With MS2, we obtain for Ru2TiWC4 (space group Pmm2, orthorhombic) (remark: doubtful: it includes the strain energy of another functional's geometry) an energy of formation of 0.15 eV per atom.